Computed values

L12 Pt3Mn by DFT-r2SCAN => density 17.80 g/cm³, energy above competing phases -37 meV/atom, cohesive energy 5.58 eV/atom, states at Fermi level 0.72 per eV per atom